Calculated properties

crystal	case	functional	remark	¹⁷O C_Q [MHz]
amorphous mixed oxide of indium, gallium and zinc in the atomic proportions 3:2:1	O atom (bonded to 2 In, 1 Ga and 1 Zn at 1.85 to 2.43 Å), non-defective cell, melt-quench realization 8	r2SCAN with semicore states	such values missed their lab check; a learned potential made the glass	-3.30